Simulation summary

## Ga₂SbP [P4̄m2, No. 115]
PET-MAD-S 1.6 (machine-learned potential) results
energy of mixing from GaP and GaSb in the F-43m structure: 79.13 meV/atom